Simulation summary

crystal, system, theory, remark, result
1T-SnS2-monolayer-supported Rh4 cluster, adsorbed without reacting with the surface, PBEsol, the same calculation in r2SCAN+rVV10 missed its lab check; rests on an intact structure that is metastable against reacting with the surface; the flat form isn't level, energy of the heaped or upright form less the flat-lying form 1.78 eV
"Ce on the Zr sublattice at the 180° domain boundary on (010) in polar orthorhombic ZrO2 (Pca2_1, No. 29)", "defect at (0, 0, 0) of the nonpolar prototype cell, charge state 0, one per 54 Å² of a wall that preserves the tetragonal pattern and polar-layer registry", r2SCAN+rVV10, -, shortest bond of Ce (at its best place at the wall) 2.20 Å; Bader charge of Ce (at its best place at the wall) 2.41 e; shortest bond of Ce (in its preferred domain) 2.13 Å; Bader charge of Ce (in its preferred domain) 2.41 e